DFT (LDA) run on Y3SiN (Pm-3m) (remark: doubtful: it includes the strain energy of another functional's geometry) finished: energy of formation = -1.2 eV per atom
rVV10 run on C8H16N2O8S2 (P-1), -1.5% uniaxial strain along [001], other dimensions held (remark: doubtful) finished: mean electron mass = 3.73 electron masses
DFT (r2SCAN) run on ScGaAl2O6 (P-3m1), ε_[0001] = +1.5%, uniaxial finished: theoretical band gap = 4.1 eV
MACE-MPA-0 (machine-learned potential) run on Na (Im-3m) finished: bulk modulus = 7 GPa [observed: bulk modulus = 6.8 GPa (bcc, 298 K)]